DFT results

Nb3Ta4W [P4/mmm] by PET-MAD-S 1.6 (machine-learned potential) => lowest optical phonon frequency at Γ (imaginary shown as negative) 42.92 cm^-1
Mn2CSb [P63/mmc] by PET-OMat-S (machine-learned potential) => lowest optical phonon frequency at Γ (imaginary shown as negative) 34.70 cm^-1
MnRuGe [P63/mmc] by r2SCAN (remark: doubtful) => lowest optical phonon frequency at Γ (imaginary shown as negative) -73.25 cm^-1
Ti8AsP3Sb4 [I4/mmm] by MACE-MPA-0 (machine-learned potential) => lowest optical phonon frequency at Γ (imaginary shown as negative) -78.56 cm^-1
Co2FePd5 [Cmmm] by SevenNet-0 (machine-learned potential) => lowest optical phonon frequency at Γ (imaginary shown as negative) 48.73 cm^-1
CaSe2Y [P63/mmc] by SevenNet-l3i5 (machine-learned potential) => lowest optical phonon frequency at Γ (imaginary shown as negative) 46.12 cm^-1
PdV3 [Pm-3m] by PET-OMat-S (machine-learned potential) => lowest optical phonon frequency at Γ (imaginary shown as negative) 138.6 cm^-1
Ni3Zn3Ga2 [Pmmm] by MACE-MPA-0 (machine-learned potential) => lowest optical phonon frequency at Γ (imaginary shown as negative) 83.51 cm^-1
Mg5OPb2Sr [Cm] by MACE-MPA-0 (machine-learned potential) => lowest optical phonon frequency at Γ (imaginary shown as negative) 47.28 cm^-1
CaMg5GaSn [C2/c] by PET-MAD-S 1.6 (machine-learned potential) => lowest optical phonon frequency at Γ (imaginary shown as negative) 78.26 cm^-1
Al6Ta [C2/m] by PET-OMAD-S (machine-learned potential) => lowest optical phonon frequency at Γ (imaginary shown as negative) 90.77 cm^-1
AgGaPd4 [Cmmm] by MACE-MPA-0 (machine-learned potential) => lowest optical phonon frequency at Γ (imaginary shown as negative) 92.44 cm^-1
Ag5Co [Cmmm] by SevenNet-l3i5 (machine-learned potential) (remark: not the ground state) => lowest optical phonon frequency at Γ (imaginary shown as negative) 96.67 cm^-1
Hf2MnPt9 [P4/mmm] by PBEsol => lowest optical phonon frequency at Γ (imaginary shown as negative) 64.42 cm^-1
AuBaF5 [P-1] by PBEsol => lowest optical phonon frequency at Γ (imaginary shown as negative) -46.35 cm^-1, mean clamped-ion dielectric constant 2.374, long-wavelength index of refraction (isotropic average) 1.541
Au5Co [C2/m] by PET-OMat-S (machine-learned potential) => lowest optical phonon frequency at Γ (imaginary shown as negative) 49.63 cm^-1
Al6MoO12 [R-3] by PBEsol => lowest optical phonon frequency at Γ (imaginary shown as negative) 197.8 cm^-1, mean clamped-ion dielectric constant 4.731, long-wavelength index of refraction (isotropic average) 2.175, birefringence Δn (n_e − n_o) -0.040
Al4W5 [P-3m1] by PBEsol => lowest optical phonon frequency at Γ (imaginary shown as negative) -57.71 cm^-1
BiLaPd6 [P4/mmm] by MACE-MPA-0 (machine-learned potential) => lowest optical phonon frequency at Γ (imaginary shown as negative) 61.90 cm^-1
BiCoRh2 [I4/mmm] by PBEsol => lowest optical phonon frequency at Γ (imaginary shown as negative) 116.2 cm^-1
CaReSb2 [P4/nmm] by PBEsol => lowest optical phonon frequency at Γ (imaginary shown as negative) -75.13 cm^-1
Lu6Se5 [C2/m] by PBEsol => lowest optical phonon frequency at Γ (imaginary shown as negative) 40.03 cm^-1
PtRh5TaTi [Pmm2] by PBEsol => lowest optical phonon frequency at Γ (imaginary shown as negative) 117.4 cm^-1
GePtSiTa2 [I4/m] by PET-OMat-S (machine-learned potential) => lowest optical phonon frequency at Γ (imaginary shown as negative) 29.87 cm^-1